Simulation summary

formula; symmetry; method; slope of ω(P) for the highest-energy phonon [cm-1/GPa]; Grueneisen coefficient of the highest-lying vibrational mode; γ_min for phonon modes with ω ≥ 50 cm-1; volumetric elastic modulus [GPa]
CuZn2AlSe4; I-42m, tetragonal; r2SCAN; 6.5; 1.27; -1.0; 68
AgCuHgSiS4; I-4, tetragonal; r2SCAN; 7.9; 1.14; 0.7; 72